Calculated properties

## Mn4Nb2O9 (space group P-3c1, trigonal)
r2SCAN+U, with HSE06's ε∞ results
static relative permittivity: 17.9
experiment: static permittivity = 16 (ordered corundum-type, ceramic, at microwave frequencies)

## thortveitite-type Mn2P2O7 (space group C2/m)
LDA results
static relative permittivity: 11.0
experiment: static permittivity = 7.34 (ceramic, microwave frequency)

## PbO (space group P4/nmm, tetragonal)
r2SCAN+D3 results
static relative permittivity: 15.5
experiment: static permittivity = 25.9 (tetragonal, 298 K)

## BaFeF4 (space group Cmc2_1, orthorhombic)
RPBE results
static relative permittivity: 16.3

## tetragonal TbPO4
r2SCAN+D3 results
static relative permittivity: 8.3
experiment: static permittivity = 8.5 (ceramic, microwave frequency)

## CdCl2-type NiCl2 (space group R-3m, rhombohedral)
r2SCAN+rVV10, with HSE06's ε∞ results
static relative permittivity: 5.2

## CoBr2 (space group P-3m1)
PBE+U results
static relative permittivity: 6.0

## chalcostibite CuSbS2
r2SCANh results
static relative permittivity: 18.5
experiment: static permittivity = 100 (295 K, at 10 GHz, along chain axis)